First-principles data

Calculations on the (102) facet of tetragonal HfTi3Fe2Pd3Sn4 in P4_2mc, no. 105 with DFT-r2SCAN yield a surface energy γ of 1.66 J m-2.
With DFT-PBEsol, we obtain for the (001) facet of orthorhombic Cu5Ga3 in Pmm2, no. 25 a surface energy γ of 1.04 J m-2.
Calculations on the (111) surface of Mn2Al3 in P4132 with DFT-r2SCAN yield a surface energy γ of 1.50 J m-2.
Calculations on the (001) facet of monoclinic Rb3K(BF4)4 in P2_1/m, no. 11 with DFT-r2SCAN yield a surface energy γ of 0.15 J m-2.
With DFT-r2SCAN, we obtain for the (211) facet of cubic LiNbRu2 in Fm-3m, no. 225 a surface energy γ of 2.34 J m-2.
With r2SCAN+rVV10, we obtain for the (01-12) facet of rhombohedral CdSnAs2 in R-3m, no. 166 a surface energy γ of 0.69 J m-2.
Calculations on the (10-11) facet of rhombohedral Zr6Nb3C2N7 in R-3m, no. 166 with DFT-r2SCAN yield a surface energy γ of 2.22 J m-2.
Calculations on the (10-14) facet of rhombohedral LiTi2Te4 in R-3m, no. 166 with r2SCAN+rVV10 yield a surface energy γ of 0.48 J m-2.
With r2SCAN+D4, we obtain for the (001) surface of YSbSe in P4/nmm a surface energy γ of 0.71 J m-2.
With r2SCAN+rVV10, we obtain for the (110) facet of orthorhombic KCu2F6 in Ima2, no. 46 a surface energy γ of 0.48 J m-2.
With DFT-r2SCAN, we obtain for the (310) surface of Zr9CoPd8CuPb9 in I-4m2 a surface energy γ of 1.50 J m-2.
Calculations on the (30-31) surface of HfTi7 in P-6m2 with DFT-r2SCAN yield a surface energy γ of 2.14 J m-2.